DFT results

At the r²SCAN level, Ge2 Nb1 Ti2 [P4/mbm] shows a mean atoms-in-molecules (AIM) charge on Ti of 1.22 e, a mean atoms-in-molecules (AIM) charge on Nb of 0.36 e and a mean atoms-in-molecules (AIM) charge on Ge of -1.40 e.
According to HSE06, O6 Sr2 U1 V1 [P21/c] has a largest sphere-integrated V moment magnitude of 1.53 μB and a largest sphere-integrated U moment magnitude of 0.86 μB.
According to r²SCAN shifted to the HSE06 gap, usovite (Ba2CaMgAl2F14) has a n(0) of 1.47, an electronic contribution to the dielectric constant of 2.15, a n(589 nm) of 1.47, an optical birefringence (λ → ∞) of 0.003, a 589 nm birefringence of 0.003 and an Abbe number (νd) of 110. As measured, it has a refractive index of 1.444 (usovite, at 589 nm, greatest principal value).
According to r²SCAN, Cu3 Ga1 Sc2 [Fmmm] has a mean atoms-in-molecules (AIM) charge on Sc of 1.55 e, a mean atoms-in-molecules (AIM) charge on Cu of -0.80 e and a mean atoms-in-molecules (AIM) charge on Ga of -0.72 e.